{"compound": "Mg4Ga5Sn", "space_group": "P4/mmm", "method": "r2SCAN", "shortest Mg–Ga distance [Å]": 2.92, "shortest Sn–Sn distance [Å]": 3.12}
{"compound": "BaAg2ThBr8", "space_group": "P-1", "method": "r2SCAN+rVV10", "shortest Ag–Br distance [Å]": 2.60, "shortest Th–Br distance [Å]": 2.82, "shortest Ba–Br distance [Å]": 3.18}
{"compound": "Ga2S3", "space_group": "P6122", "method": "r2SCAN", "shortest Ga–S distance [Å]": 2.21}
{"compound": "CaB12C2", "space_group": "Imma", "method": "r2SCAN", "shortest B–C distance [Å]": 1.64, "shortest B–B distance [Å]": 1.67, "shortest Ca–C distance [Å]": 2.39}